Task: estimate the collision-limit rate theory on ωB97M-V//ωB97X-D3(BJ) result for the gas-phase ligand exchange HfCl4 + AlH3 → HfHCl3 + AlH2Cl (remark: not checked against measurements; no saddle was found, and the real rate may be far lower).
Answer: upper-bound log₁₀[k∞(100 °C)/(cm³ molec⁻¹ s⁻¹)] -12.5, upper-bound log₁₀[k∞(200 °C)/(cm³ molec⁻¹ s⁻¹)] -11.5, upper-bound log₁₀[k∞(300 °C)/(cm³ molec⁻¹ s⁻¹)] -10.8 and upper-bound log₁₀[k∞(400 °C)/(cm³ molec⁻¹ s⁻¹)] -10.4